Simulation summary

compound; space group; method; lowest optical phonon frequency at Γ (imaginary shown as negative) [cm^-1]
Ag3TlGa2S6; I-4; GGA-PBEsol; 29.91
Au2TeS; Cmc21; MACE-MPA-0 (machine-learned potential); 19.96